Simulation summary

We ran r²SCAN on HSE06 geometries on Te on O's site in monoclinic ZrO2 (space group P21/c) (charge -1, spin 1/2, on the O site with 3 Zr at a mean 2.09 Å, about C1 symmetry, nucleus: Zr with 6 O at 2.11 to 2.26 Å and 1 Te at 2.60 Å, with the most spin) (remark: not checked against measurements) and found that its quadrupole interaction constant eQV_zz/h for zirconium-91 is -41.3 MHz.

We ran r²SCAN on HSE06 geometries on a defect pair of a substitutional tungsten impurity at the hafnium site and a substitutional yttrium impurity at the hafnium site in hafnium zirconate (space group Pc) (polar orthorhombic phase, Hf and Zr in alternate (001) planes, charge -1, spin 1, about C1 symmetry, nucleus: Zr with 7 O at 2.05 to 2.24 Å, 3.43 Å from the atom with the most spin) (remark: not checked against measurements) and found that its quadrupole interaction constant eQV_zz/h for zirconium-91 is -18.8 MHz.